Calculated properties

IrCu2Al4 (space group Cmmm)
functional: sX-LDA
theoretical VBM–CBM gap: 0.00 eV

S₄Te₂Zr₃ (space group P-3m1)
functional: N12
density of states within about 0.2 eV of the Fermi energy: 0.280 states/eV per atom

BCo₂NiY (space group P4/mmm), using the YRh₂NiB cell parameters
functional: HSE06
theoretical VBM–CBM gap: 0.00 eV

CsInS₂ (space group I4/mcm)
functional: TASK
directionally averaged hole effective mass (harmonic mean): 0.988 m₀

AgAl₅Ta₂ (space group P4/mmm)
functional: PBEsol
lowest zone-center optical phonon frequency (negative if imaginary): 26.20 cm^-1

Au₃PSe₄ (space group Pmn2₁)
functional: vdW-DF3-opt1
remark: doubtful: the gap is so narrow that the bands may be inverted
average electron effective mass: 0.39 m₀

CaGaPt₂Sr (space group Imm2), (010) biaxial strain, ε∥ = -1.5%, ε⊥ = 0
functional: optB88-vdW
density of states within about 0.2 eV of the Fermi energy: 0.392 states/eV per atom

AuTa (space group P4/nmm), superlattice with 4/4 periodicity
functional: SCAN
volume per atom: 17.2 Å³/atom

TiPtSi (space group P-62m)
functional: PET-MAD-S 1.6 (machine-learned potential)
lowest zone-center optical phonon frequency (negative if imaginary): 66.71 cm^-1

Ga₃InSe₂Te₂ (space group R3m), ε_biax = +1% in the (0001) plane
functional: r2SCAN+D3(BJ)
volume per atom: 28.9 Å³/atom

Cd2Zn3Se3Te2 (space group R3m)
functional: rSCAN
theoretical VBM–CBM gap: 0.44 eV

Al₅AsN₂PSb (space group Cm)
functional: PET-MAD-S 1.6 (machine-learned potential)
formation energy from the elements: -0.59 eV/atom

HfK₂O₆Te (space group Fm-3m), uniaxial strain ε = +2.4% along [001]
functional: PBEsol
volume per atom: 13.1 Å³/atom

CdMgSSe (space group P3m1), ε_biax = +3% in the (0001) plane
functional: HSE06
theoretical smallest valence-to-conduction band gap at the same k-point: 2.315 eV

Na2SnGeCl6 (space group R3), -1.5% uniaxial strain along [1-100], other dimensions held
functional: r²SCAN
total (electronic + ionic) dielectric constant: 5.5

AuCd-type MoPt, uniaxial strain ε = -0.5% along [001]
functional: PBEsol
volume per atom: 14.8 Å³/atom